Simulation summary

Ti2TaAlC2 (P63/mmc)
functional: r²SCAN
reflectance at 450 nm: 48 %
reflectance at 550 nm: 48 %
reflectance at 633 nm: 51 %
reflectance at 650 nm: 53 %

Ca2Ir (I4/mcm)
functional: r²SCAN
EFG V_zz (Ca): -4.72 ×10²¹ V/m²
quadrupole asymmetry parameter for calcium: 0.36
modulus of the calcium nuclear quadrupole coupling e²Qq/h: 4.65 MHz
frequency of the uppermost Ca NQR line: 0.984 MHz

BaPd3In5 (Cmcm)
functional: r²SCAN
5p-projected electron count per In site in the occupied bands: 2.1
occupied In 5p band center relative to the Fermi level: -3.06 eV

Ba2OSe (I-42d)
functional: HSE06
calculated energy gap: 3.39 eV

K3ThU2O9 (P3m1)
functional: r²SCAN+U shifted to the HSE06 gap
E_onset (direct absorption, α = 1/μm): 4.60 eV
calculated excess of the optical onset over the energy gap: 1.80 eV
E_onset (direct absorption, α = 10/μm): 4.73 eV
absorption coefficient at 589 nm from direct transitions: 0.00 per μm
ideal solar conversion efficiency of a 0.5 micron thick PV cell without phonon-assisted absorption: 0.2 %

K3Ac3NpO8 (R-3m)
functional: HSE06
calculated energy gap: 2.91 eV

Ca3Ag2Sn (P-3m1)
functional: r²SCAN
unscreened Drude plasma energy: 3.16 eV
lowest-energy plasmon: 10.90 eV
localized surface plasmon resonance quality factor −ε_1/ε_2 at 633 nm: 0.54
total solar absorptance of an opaque surface: 39 %
fraction of daylight transmitted by a 10-nm-thick film: 43 %
energy width ΔE of the hyperbolic window: 0.00 eV

Ba2MnNbO6 (Pnma)
functional: r²SCAN+U
distance to the convex hull: 1 meV atom⁻¹
density: 6.40 g/cm3

NiGeSbO6 (P-31c)
functional: r²SCAN+U
EFG V_zz (O): -10.1 ×10²¹ V/m²
quadrupole asymmetry parameter for oxygen: 0.41
modulus of the oxygen nuclear quadrupole coupling e²Qq/h: 6.25 MHz
frequency of the uppermost O NQR line: 1.82 MHz

TaNb2Si6 (C222)
functional: r²SCAN
average interband dielectric loss factor ε″ over the 800–2500 nm band: 15

Rh4IrPd (P4/mmm)
functional: r²SCAN
elastic stiffness C11: 499 GPa
elastic stiffness C12: 138 GPa
elastic stiffness C13: 204 GPa
elastic stiffness C33: 401 GPa
elastic stiffness C44: 165 GPa
elastic stiffness C66: 116 GPa

Sc2Cu2Ga (P4/mbm)
functional: r²SCAN
interband ε_2 at 3 eV: 11
interband ε_2 at 5 eV: 7.6

AuAsTe (Ima2)
functional: r²SCAN+rVV10
Drude plasma frequency: 4.19 eV
root mean square (RMS) electron velocity on the Fermi surface: 7.52 ×10⁵ m/s
ρλ: 22.5 ×10⁻¹⁶ Ω m²
smallest principal plasma frequency: 2.38 eV
largest principal value of ω_p: 4.93 eV
product of resistivity and electron mean free path along the most favourable axis: 16.9 ×10⁻¹⁶ Ω m²

SrLaSi2 (Cmcm)
functional: r²SCAN
Drude plasma frequency: 2.08 eV
root mean square (RMS) electron velocity on the Fermi surface: 4.19 ×10⁵ m/s
ρλ: 49.4 ×10⁻¹⁶ Ω m²
smallest principal plasma frequency: 1.83 eV
largest principal value of ω_p: 2.48 eV
product of resistivity and electron mean free path along the most favourable axis: 37.3 ×10⁻¹⁶ Ω m²

Hf2VS4 (C2/m)
functional: r²SCAN
5d-projected electron count per Hf site in the occupied bands: 3.0
3d-projected electron count per V site in the occupied bands: 3.8
occupied V 3d band center relative to the Fermi level: -2.27 eV
3p-projected electron count per S site in the occupied bands: 4.6
occupied S 3p band center relative to the Fermi level: -4.93 eV

CaNbO3 (Imma)
functional: HSE06
calculated energy gap: 0.00 eV